DFT results

Compound  Case  Theory  WBI of the Pd–N bond to ammonia  Wiberg bond index (WBI) between Pd and the hydroxo ligand  WBI for the Pd–O_water bond
[Pd(NH3)(OH)(H2O)2]+ in aqueous media  square planar, singlet  ωB97M-V/SMD//B3LYP-D4 with no outer waters  0.45  0.55  0.23